Simulation summary

* beta-Si₃N₄, carbon substitutional on nitrogen adjacent to hydrogen at an interstitial site (C_N–Hᵢ), charge -1, spin 1/2, on the N site with 3 Si at a mean 1.74 Å, about Cs symmetry, nucleus: Si with 4 N at 1.73 to 1.84 Å, with the most spin, mean of 2 alike: HSE06 (remark: this charge is never the stable one; the isotropic part lacks core polarization) A_iso(²⁹Si) -50.5 MHz, ²⁹Si dipolar hyperfine coupling T (A∥ = a_iso + 2T) -20.6 MHz
* amorphous multicomponent oxide with In, Ga and Zn cations in a mole ratio of 5:1:3, O atom (bonded to 3 In and 1 Zn; 3.53 Å from the defect) at an O vacancy holding two H (charge +2; as one H on metal and a hydroxyl; the missing O was bonded to 2 In and 1 Zn; nearest metals In at 2.0 Å, In at 2.1 Å, Zn at 2.3 Å, In at 3.2 Å and Zn at 3.3 Å): LAK on r2SCAN geometries (remark: such values missed their lab check; a learned potential made the glass) ¹⁷O C_Q -0.72 MHz
* uncovered (110) face of tungsten, surface W atom (bonded to 10 W, and to Hf of the adsorbate; level with the adsorbate-free surface's top heavy atom) beside the adsorbed product of the step Hf(NMe2)4 → Hf(NMe2)3* + NMe2*, coverage 0.88 × 10¹⁴ cm⁻²: r2SCAN ΔSCF on r2SCAN+rVV10 geometries (remark: its lab check passed, but had no case like this; the product may have lower forms) Fermi-referenced W 4f7/2 XPS binding energy calibrated to a single measured peak 30.89 eV, binding energy offset of the tungsten 4f7/2 photoemission peak from the substrate's own peak -0.50 eV, ΔBE_initial(W 4f7/2) vs. substrate peak -0.41 eV, W 4f7/2 core-level shift from the substrate line (final-state part only) -0.09 eV
* hydroxyl-covered (0001) face of alpha-Al₂O₃ bearing 15.3 bridged OH groups per square nanometre, F atom (bonded to Si; accepting 2 H bonds from O; one of 4 alike) of intact adsorbed SiF4, coverage 0.73 × 10¹⁴ cm⁻²: PBEsol ΔSCF on r2SCAN+rVV10 geometries (remark: not checked against measurements; a bond of the surface opens) F 1s core-electron binding energy shift (ΔCEBE) relative to F bound to Si in an isolated SiF₄ molecule -4.32 eV
* the gas-phase reaction HfCp2(OiPr)2 → HfCp2(OiPr) + OiPr: a collision-limit estimate on PBE0-D3(BJ) (remark: not checked against measurements) maximum possible log10 k∞ at 200 °C, k∞ in s⁻¹ -24.3, maximum possible log10 k∞ at 300 °C, k∞ in s⁻¹ -16.4, maximum possible log10 k∞ at 400 °C, k∞ in s⁻¹ -10.9
* amorphous multicomponent oxide with In, Ga and Zn cations in a mole ratio of 1:3:6, Zn atom (bonded to 4 O; 3.19 Å from the defect) at interstitial H (charge +1; as a hydroxyl; nearest metals Zn at 2.5 Å, In at 2.5 Å, Zn at 2.8 Å, In at 2.8 Å and Zn at 2.8 Å): r2SCAN (remark: such values missed their lab check; a learned potential made the glass) ⁶⁷Zn quadrupole coupling constant (C_Q) -14.8 MHz, asymmetry parameter of the nuclear quadrupole interaction 0.71
* amorphous Ga-Zn oxide (Ga:Zn = 1:2), O atom (bonded to 1 Ga and 3 Zn at 1.87 to 2.14 Å), defect-free, quenched sample 1: HSE06 on r2SCAN geometries (remark: such values missed their lab check; a learned potential made the glass) ¹⁷O C_Q 3.40 MHz
* rock-salt TiN (Fm-3m), O migration by the vacancy mechanism, path: the lowest for long-range travel, on N's site, paired with a vacancy of N: r2SCAN (remark: a rival form or path lies close; not checked against measurements) migration volume (positive if pressure raises the barrier) 6.0 Å3, rate of change of the diffusion barrier with equibiaxial tensile strain in the (001) plane, lowest value over orientations -238 meV/%, highest slope of migration energy vs. tensile biaxial strain in the (001) plane among hop orientations -123 meV/%, (∂Em/∂ε)_min over orientations, uniaxial stress along [100], tension positive -113 meV/%, upper limit over orientations of the slope of hopping barrier versus tensile strain, uniaxial loading along [100] -18 meV/%
* 4H-SiC (P63mc), N on C's site next to O on C's site, 4H polytype, charge +1, on the C site with 4 Si at 1.89 Å, atom: N with 3 Si at 1.81 to 1.82 Å, part of the defect: PBEsol ΔSCF on r2SCAN geometries (remark: such values missed their lab check) N 1s XPS chemical shift vs. N on the C site (q = +1) -1.19 eV
* N-for-O substitution in amorphous In-Zn oxide with 5 In to every 1 Zn, at the position of a host O atom formerly bound to In (2.09 Å), In (2.10 Å) and In (2.16 Å): r2SCAN (remark: a learned potential made the glass; not checked against measurements, and a related check on crystals missed; one site in one model; may include the glass's own relaxation) ε(+/-) − Ev 0.82 eV
* rutile TiO₂ with 1 Ti replaced by Y and 1 by P in a supercell of 8 formula units, lowest-energy configuration found, relaxed to zero stress, space group P1, parent rutile axes with a ≤ b: r2SCAN+rVV10 (remark: not checked against measurements) lattice constant a 4.625 Å, b 4.741 Å, c 3.019 Å, unit-cell volume per formula unit (V/Z) 33.06 Å3, largest absolute difference between a cell angle and 90° 2.0 deg
* MgO (Fm-3m), B on Mg's site next to Ti on Mg's site, charge +2, C1 but nearly Cs symmetry, local vibrational mode: the highest of 4: RPBE at r2SCAN's lattice (remark: its lab check passed, but had no case like this) ν_harm 1134 cm-1